Calculated properties

Compound & Symmetry & System & Functional & Remark & Result & lab value \\
\hline
Rb2MgS2 & Ibam & - & HSE & - & calculated band gap 3.77 eV & - \\
Y8C5 & C2/m & - & r²SCAN & with most of the surface rearranged & elongation of the equilibrium shape 1.04; flatness of the equilibrium shape 1.46; share of the equilibrium shape on its main form of face 31 %; mean surface energy of the equilibrium shape 0.98 J/m²; formation energy of a 5 nm particle -0.197 eV per atom; sphericity of the equilibrium shape 0.87 & - \\
LaCu3 & Immm & (110) surface & r²SCAN+rVV10 & - & work function 3.07 eV & - \\
Ga5SbAs4 & I-4 & - & r²SCAN & - & binding energy of a hydrogen-like donor 2.9 meV; orbital radius of a hydrogen-like donor 169.6 Å; static permittivity that screens a point charge 14.4 & - \\
SrO & P63/mmc & - & HSE & - & calculated least direct gap 4.95 eV; calculated band gap with spin-orbit coupling 4.93 eV & SrO (Fm-3m): band gap = 5.7 eV; SrO (phase not stated): smallest direct gap = 5.79 eV (2 K, at X) \\
Sc2InSe & P63/mmc & - & r²SCAN & - & net moment 0.00 μB/atom & - \\
Hf2Zr4AgHg & Pmmm & (021) face & r²SCAN+rVV10 & - & surface energy 2.11 J/m2 & - \\
As2O3 & Pccn & point defect F_O & r²SCAN+rVV10, against HSE06's band edges & - & dopant donor level below the conduction-band bottom 1.45 eV; defect's deepest level, from the nearer band edge 1.45 eV & - \\
Ti7Sn3O20 & Cmmm & - & r²SCAN & - & volume 10.9 Å³/atom & - \\
Li8Sn11RuBr32 & P1 & (100) face & r²SCAN & - & surface energy 0.04 J/m2 & - \\
Sc2HfTiOs4 & I4/mmm & - & r²SCAN & - & energy of formation -0.57 eV/atom & - \\
Sc2SnS4 & Cmcm & - & r²SCAN & - & calculated band gap 0.74 eV & - \\
CsCuZn12Al2 & P-62m & - & r²SCAN+rVV10 & - & volume 17.6 Å³/atom & - \\
rock-salt PbSe & Fm-3m & - & r²SCAN+rVV10 & - & mean surface energy of the equilibrium shape 0.42 J/m²; flatness of the equilibrium shape 1; elongation of the equilibrium shape 1; sphericity of the equilibrium shape 0.92; formation energy of a 5 nm particle -0.570 eV per atom & - \\
IrPd2Al2Bi & P4/nmm & - & r²SCAN & - & bulk modulus 101 GPa & - \\
GdI3 & R-3 & - & r²SCAN+rVV10 & - & net moment 0.00 μB/atom & - \\
InTi4N5 & R-3m & - & r²SCAN & - & volume 11.0 Å³/atom & - \\
KInSb2 & P42/mnm & - & r²SCAN+rVV10 & - & density 4.53 g/cm³; energy above competing phases 44 meV/atom; cohesive energy 2.67 eV/atom & - \\
LiCa2I2Cl2F & P-1 & - & r²SCAN+rVV10 & - & net moment 0.00 μB/atom & - \\
Hf7ZrO16 & P-1 & - & r²SCAN & - & volume 11.6 Å³/atom & - \\
Li27O13 & Fm-3m & treated as non-magnetic & r²SCAN & - & energy of formation -1.92 eV/atom & - \\
Li9Ba2Cu19 & P-3m1 & - & r²SCAN+rVV10 & - & density 4.96 g/cm³; energy above competing phases 27 meV/atom; cohesive energy 3.23 eV/atom; states at Fermi level 0.38 per eV per atom & - \\
CdAs2 & I4122 & - & r²SCAN+rVV10 & - & density 5.83 g/cm³; energy above competing phases -25 meV/atom; cohesive energy 2.62 eV/atom & density = 5.86 g/cm³ (293 K) \\
RbGd2AlTa2O10 & P21/c & - & r²SCAN+rVV10 & - & mean surface energy of the equilibrium shape 0.82 J/m²; share of the equilibrium shape on its main form of face 63 %; flatness of the equilibrium shape 3.09; elongation of the equilibrium shape 1; sphericity of the equilibrium shape 0.71; formation energy of a 5 nm particle -3.252 eV per atom & - \\